Simulation summary

r²SCAN run on tetragonal Li4O3Zn [I-4m2] finished: r2SCAN-calculated ε_inf = 3.13
r²SCAN run on trigonal lanthanum oxyselenide [P-3m1] finished: r2SCAN-calculated ε_inf = 5.16